Within r²SCAN+rVV10, Sn2Ni2Pr(1 0 5) surface (space group I4/mmm, tetragonal) (spin-unpolarized) is found to have an E_surf of 1.1 J m⁻².
Within DFT (r2SCAN), Al2ZrMg (space group P4/mmm, tetragonal) is found to have a mass density of 3.84 g cm⁻³, a formation energy ΔEcp relative to the most competing phases of 52 meV/atom and a N(EF) of 0.27 per eV per atom.
Within r²SCAN+rVV10, MnCd2Te3(01-13) surface (space group P3m1, trigonal) is found to have an E_surf of 0.5 J m⁻².
Within DFT (r2SCAN), CoTbB (space group P4/nmm, tetragonal) is found to have a B0 of 93 GPa.
Within phonons alone in r²SCAN, at 300 K, ZrSc8N6 (space group R-3, rhombohedral) is found to have an electronic mean free path ℓ at T = 300 K calculated with r²SCAN of 8.7 nm.
Ni3Mg2O8 (space group R-3m, rhombohedral) was studied in r²SCAN+U, where its B0 equals 115 GPa.
The (111) surface of BaH(OH) (space group Pnma) was studied in DFT (r2SCAN), where its E_surf equals 0.4 J m⁻².
ordered CuAlTe0.5Se1.5 (space group C2, monoclinic) was studied in Boltzmann equation in r²SCAN, where its relative coherence contribution to the lattice thermal conductivity at 300 K (BTE, r2SCAN) equals 1.62 %, its highest-to-lowest directional ratio of lattice thermal conductivity κl at 300 K obtained by solving the BTE with r2SCAN force constants equals 1.12, its smallest principal value of the lattice thermal conductivity tensor at 300 K from the Boltzmann transport equation with r²SCAN equals 5.44 W/m·K, its ⟨Γ/ω⟩ (phonon BTE, r2SCAN, 300 K) equals 1.80 % and its direction-averaged lattice contribution to the thermal conductivity at 300 K from Boltzmann transport theory at the r2SCAN level equals 5.75 W/m·K.
Within DFT-PBEsol, InCo (space group P4/nmm, tetragonal) is found to have a B0 of 69 GPa.
Mg6SiO8 (space group Fm-3m) was studied in r²SCAN for the defects, against the other code's G0W0 band edges, where its Fermi-level limit for hole doping measured upward from the one-shot GW valence band top equals 2.92 eV and its depth of the n-type pinning level below the G₀W₀ quasiparticle CBM equals 1.93 eV.
Within r²SCAN+U, double perovskite NbLa2LiO6 is found to have a theoretical direct band gap of 4.04 eV.
AlFeHf (space group Cmcm, orthorhombic) (j: 1.2, double counting: fixed, bands: r2scan, kelvin: 600) was studied in r²SCAN+DMFT at 600 K with J = 1.2 eV and a fixed double counting, paramagnetic, with an assumed rate for phonons, where its paramagnetic-state electrical resistivity at 600 K from dynamical mean-field theory equals 123 μΩ-cm and its S(600 K) from paramagnetic DMFT equals -1 uV/K.
SnIrMg2 (space group P63/mmc, hexagonal) was studied in DFT (r2SCAN), where its B0 equals 103 GPa.
Ga3Zn2Sr3 (space group Cmcm, orthorhombic) was studied in DFT (r2SCAN), where its net magnetization equals 0.0 μB per atom.
Within DFT (r2SCAN), Co9YSi2 (space group I41/amd, tetragonal) is found to have an energy width of the hyperbolic regime of 0.00 eV, a CIELAB chroma C*ab of 2, a lightness L* of 82, an a* (redness/greenness) of 1, a b* (yellowness/blueness) of -2 and a minimum plasma energy over polarizations of 2.46 eV.
Co7Fe3 (space group C2/m, monoclinic) was studied in DFT (r2SCAN), where its mass density equals 8.57 g cm⁻³, its formation energy ΔEcp relative to the most competing phases equals 17 meV/atom, its crystal binding energy relative to isolated atoms equals 4.82 eV per atom and its N(EF) equals 0.71 per eV per atom.